compound; symmetry; theory; remark; formation energy [eV/atom]
YHSe2; P21/m; r2SCAN+D3(BJ); -; -1.37
BaCaIrZn6; P3m1; PET-OMat-S (machine-learned potential); -; -0.21
In2Ga2Al2P3Sb2As; P1; r2SCAN; -; -0.33
Ni2AgCuAl6; P3m1; vdW-DF-cx; doubtful: it includes the strain energy of another functional's geometry; -0.35
HfS3 (hafnium trisulfide); P21/m; PET-OMat-S (machine-learned potential); doubtful: it includes the strain energy of another functional's geometry; -1.20
orthorhombic dichromium boride; -; r2SCAN; -; -0.19
Cs2Hg3Sn2S8; P-1; PBEsol; -; -0.57
MgLaIrGe2; I-4m2; rev-vdW-DF2; doubtful: it includes the strain energy of another functional's geometry; -0.56